## Ba2HfZrO6 (P4/mmm), point defect P_O (next to 2 Zr), 1 in 18
DFT-PBE results
total magnetic moment per cell: 1 μB
largest local magnetic moment (spin contribution): 0.306 μB

## Cd2SSe (R3m), neutral point defect v_Cd (next to 3 S and 1 Se), 28-atom cell
DFT-PBEsol results
remark: doubtful
total magnetic moment per cell: 0.468 μB
largest local magnetic moment (spin contribution): 0.036 μB

## InGaS2 (P-6m2), neutral point defect v_Ga, 32-atom cell
PBE+D3(BJ) results
remark: doubtful: the moment doesn't fit the electron count, so bands are partly filled on this k-mesh
total magnetic moment per cell: 0.888 μB
largest local magnetic moment (spin contribution): 0.066 μB

## wurtzite boron nitride, point defect C_N, 1 in 24
revPBE results
remark: doubtful
total magnetic moment per cell: 0.265 μB
largest local magnetic moment (spin contribution): 0.053 μB

## cubic barium fluoride, neutral point defect Li_i, 24-atom cell
PW91 results
total magnetic moment per cell: 1 μB
largest local magnetic moment (spin contribution): 0.055 μB

## CdZnO2 (P-4m2), neutral point defect v_Zn, 32-atom cell
revPBE+D3(BJ) results
remark: doubtful: the moment doesn't fit the electron count, so bands are partly filled on this k-mesh
total magnetic moment per cell: 1.489 μB
largest local magnetic moment (spin contribution): 0.163 μB

## Mg4SSe3 (Pm), point defect Sb_S, 1 in 4
DFT-PBEsol results
total magnetic moment per cell: 1 μB
largest local magnetic moment (spin contribution): 0.261 μB

## β-silicon nitride (P6_3/m), neutral point defect v_N (site 1 of 2), 28-atom cell
DFT-PBE results
remark: doubtful
total magnetic moment per cell: 0.999 μB
largest local magnetic moment (spin contribution): 0.103 μB

## Ba2FeTaO6 (barium iron tantalate) (P4/mmm), point defect H_O (next to 2 Fe), 16.7% H
WC results
remark: doubtful
total magnetic moment per cell: 3.688 μB
largest local magnetic moment (spin contribution): 3.023 μB

## B2AsSb (R3m), neutral As vacancy, 28-atom cell
DFT-PBE results
total magnetic moment per cell: 1 μB
largest local magnetic moment (spin contribution): 0.169 μB

## NaHF2 (sodium hydrogen fluoride) (I4/mcm), neutral point defect v_Na, 32-atom cell
DFT-PBE results
total magnetic moment per cell: 1 μB
largest local magnetic moment (spin contribution): 0.071 μB

## W3MoS4Te4 (P3m1), neutral point defect v_W (site 2 of 3), 36-atom cell
PBE+D3(BJ) results
remark: doubtful
total magnetic moment per cell: 0.104 μB
largest local magnetic moment (spin contribution): 0.013 μB

## AlP (aluminium phosphide) (Imm2), point defect Te_P, under +0.8% of biaxial strain in the (110) plane, 1 in 16
DFT-PBE results
remark: doubtful
total magnetic moment per cell: 0.107 μB
largest local magnetic moment (spin contribution): 0.001 μB

## Ga3PAsSb (P3m1), point defect Sn_Sb, 1 in 4
DFT (LDA) results
remark: doubtful
total magnetic moment per cell: 0.000 μB
largest local magnetic moment (spin contribution): 0.000 μB

## rock-salt sodium fluoride (Fm-3m), point defect Hg_Na, 1 in 16
DFT-PBEsol results
total magnetic moment per cell: 1 μB
largest local magnetic moment (spin contribution): 0.392 μB

## NaH (sodium hydride) (Fm-3m), point defect Sn_Na, 1 in 16
DFT-PBE results
total magnetic moment per cell: 1 μB
largest local magnetic moment (spin contribution): 0.294 μB

## Cs3Rb3Cl3IBr2 (Cmm2), neutral point defect v_Cs (next to 2 Br, 4 Cl, 4 Cs, 2 I and 2 Rb), 36-atom cell
DFT-PBEsol results
total magnetic moment per cell: 1 μB
largest local magnetic moment (spin contribution): 0.168 μB

## ScInN2 (P2/m), point defect C_N (site 3 of 4), 1 in 12
mBJ results
total magnetic moment per cell: 1 μB
largest local magnetic moment (spin contribution): 0.322 μB

## GaAl3N4 (Pm), point defect Zn_Al (site 3 of 3), 1 in 12
DFT-PBEsol results
remark: doubtful: the moment doesn't fit the electron count, so bands are partly filled on this k-mesh
total magnetic moment per cell: 0.756 μB
largest local magnetic moment (spin contribution): 0.141 μB

## Ge3Si3N8 (Pm), point defect Ga_Ge (site 2 of 3), 1 in 6
vdW-DF results
remark: doubtful: the moment doesn't fit the electron count, so bands are partly filled on this k-mesh
total magnetic moment per cell: 0.750 μB
largest local magnetic moment (spin contribution): 0.252 μB

## CaZn3O4 (Amm2), point defect N_O (next to 2 Ca and 2 Zn), 25% N
DFT (LDA) results
total magnetic moment per cell: 1 μB
largest local magnetic moment (spin contribution): 0.280 μB

## GaAl2N3 (P6_3mc), neutral point defect v_Al (site 2 of 2), 48-atom cell
revTPSS results
total magnetic moment per cell: 3 μB
largest local magnetic moment (spin contribution): 0.468 μB

## SnGe2N4 (P21/m), Ga substituting for Ge (site 1 of 2), 1 in 12
DFT-r2SCAN results
total magnetic moment per cell: 0.998 μB
largest local magnetic moment (spin contribution): 0.232 μB

## Ta3NbO10 (Amm2), point defect H_O (site 3 of 6), 1 in 20
DFT-PBEsol results
remark: doubtful
total magnetic moment per cell: 0.082 μB
largest local magnetic moment (spin contribution): 0.012 μB